{"formula": "In₁₇TaSb₆S₃₆", "sg": "Pm", "xc": "HSEsol", "calculated VBM–CBM gap [eV]": 0.6}